Within PET-OMAD-S (machine-learned potential), orthorhombic In₂Al₂NSb₃ (Amm2) is found to have a ΔEf of -0.05 eV/atom.

Within mBEEF, tetragonal Ta₃In (P4/mmm) is found to have a volume of 18.2 A^3/atom.